Simulation summary

rev-vdW-DF2 run on Mo3ReS8 (space group P-6m2, no. 187), ε_[11-20] = -1%, uniaxial finished: mean density of states in a window of roughly ±0.4 eV centred on EF = 0.246 states/eV per atom
DFT (PBE) run on tetragonal La2CoO4 (space group I4/mmm, no. 139), AFM, alternating (101) planes (remark: doubtful: the average over energy may be far from the value at the Fermi level itself, and can even change the other way) finished: mean density of states in a window of roughly ±0.4 eV centred on EF = 0.350 states/eV per atom